DFT results

compound; space group; case; functional; remark; lattice thermal conductivity κL (300 K, 1e17 defects/cm³) [W/m-K]; lattice thermal conductivity at 300 K for a defect concentration of 1 × 10¹⁸ cm⁻³ [W/m-K]; κL at 300 K with 1 × 10¹⁹ defects/cm³ [W/m-K]; lattice thermal conductivity κL (300 K, 1e20 defects/cm³) [W/m-K]
3C-SiC; F4̄3m; Se_C, q = +2, without phonon-carrier scattering; HSE06 (partly with r²SCAN force constants) + T-matrix and Boltzmann transport; "the same calculation in r2SCAN missed its lab check on dopants that give free carriers; the defect's scattering is probably a little low; may not be converged in the phonon mesh"; 538; 512; 406; 219